{"compound": "O vacancy with 2 La in place of 2 Hf beside it near the interface of amorphous HfO2 on monolayer MoS2", "system": "1.1 Å into the a-HfO2 from interface 1", "method": "HSE06+D3(BJ)", "remark": "one site in one model; the defect moves or rebonds away from this site; a nearby site is lower; a lower state of another sort isn't counted; includes a wider rearrangement of the stack; this method missed its lab check", "E(+1/0) − E_v, 1L-MoS2 [eV]": 0.54}